{"formula": "the gas-phase dissociative electron attachment e⁻ + Ru(PhEt)(dmbd) → Ru(PhEt)⁻ + dmbd", "case": "PhEt: ethylbenzene, dmbd: 2,3-dimethylbutadiene", "xc": "ωB97M-V//ωB97X-D3(BJ)", "remark": "not checked against measurements", "thermochemical threshold Eth(0 K) [eV]": 3.27}
{"formula": "amorphous Al₂O₃ at zero adsorbate coverage", "case": "reaction Al* + 3 Hhfac(g) → Al vacancy holding 3 H + Al(hfac)3(g) at a top Al atom (originally bonded to 3 O), cell area 1.11 nm²", "xc": "RPBE//r2SCAN+rVV10", "remark": "r2SCAN+rVV10 missed its lab check on which materials etch; one patch of a glass that a learned potential made", "overall reaction energy per atom removed [eV]": -2.87}
{"formula": "AlB2-type vanadium diboride", "case": "DFT-r2SCAN optimised crystal structure", "xc": "DFT-PBEsol", "vF (Fermi-surface average) [×10⁵ m/s]": 5.42}
{"formula": "amorphous form of InGaZnO₄", "case": "O atom (neighbours Ga at 1.93 Å (which has 4 O), In at 2.16 Å (5 O), In at 2.17 Å (6 O), In at 2.34 Å (6 O); 2.5 Å from the defect) at an O vacancy (charge 0; the missing O was bonded to 3 In and 1 Ga; nearest metals In at 1.8 Å, In at 2.0 Å, In at 2.2 Å, Ga at 2.4 Å and Ga at 3.3 Å)", "xc": "LAK on r2SCAN geometries", "remark": "such values missed their lab check; a learned potential made the glass; the sign means little, as η is near 1", "C_Q (e²qQ/h) of ¹⁷O [MHz]": 3.08, "η (EFG)": 0.98}
{"formula": "O-vacancy defect in a-In-Ga-Zn-O of metal composition In:Ga:Zn = 1:4:1 (atomic)", "case": "independent structural model 6 with 174 atoms", "xc": "HSE06 (relaxed in HSE06) + transition-state theory with r2SCAN prefactors", "remark": "a learned potential made the glass; not checked against measurements; the highest saddle's energy is only estimated", "log₁₀(D / cm² s⁻¹) at 100 °C for EF = E_CBM, including trapping at q = 0": -32.0, "log₁₀(D / cm² s⁻¹) at 200 °C for EF = E_CBM, including trapping at q = 0": -25.5, "log₁₀(D / cm² s⁻¹) at 300 °C for EF = E_CBM, including trapping at q = 0": -21.2, "log₁₀(D / cm² s⁻¹) at 400 °C for EF = E_CBM, including trapping at q = 0": -18.2}
{"formula": "reaction cyclo[C(CH3)(NCH3)N(CH3)Si]* → SiN(C(CH3)(NCH3))(CH3)* on Ir(111)", "xc": "rev-vdW-DF2", "remark": "this method missed its lab check", "forward barrier Ea,fwd, referenced to the adsorbed reactant [eV]": 0.43}
{"formula": "body-centered cubic molybdenum", "case": "DFT-r2SCAN optimised crystal structure", "xc": "r2SCAN + Boltzmann transport with a constant relaxation time", "remark": "this method missed its lab check on Hall coefficients for a constant mean free path; the mean Hall coefficient's sign depends on the scattering that is assumed", "ordinary Hall effect (OHE) coefficient at 295 K (weak field, negative for electrons) [×10⁻¹⁰ m³/C]": 0.875}
{"formula": "non-crystalline In–Ga–Zn oxide with [In]:[Ga]:[Zn] = 3:1:1", "case": "O atom (bonded to 2 In and 1 Ga; 2.99 Å from the defect) at interstitial H (charge -1; as H on metal; nearest metals Ga at 1.6 Å, Ga at 2.1 Å, Ga at 3.1 Å, In at 3.2 Å and In at 3.2 Å)", "xc": "DFT-r2SCAN", "remark": "not checked against measurements; a learned potential made the glass; usually not the lowest form at this charge; without the cell's charged background, about 0.2 eV higher per unit of positive charge; with the core hole its sign may differ", "O 1s XPS binding energy shift (initial-state approximation) referenced to the mean of all O sites in the defect-free film [eV]": -0.58, "defect-induced initial-state shift in the O 1s binding energy of the same atom [eV]": -0.22}